{"formula": "Si0.76B0.24O1.88 glass", "xc": "r2SCAN with HSE06's shift", "remark": "a learned potential made the glass", "calculated optical band gap (Tauc) [eV]": 8.23, "real part of the refractive index at 633 nm": 1.467}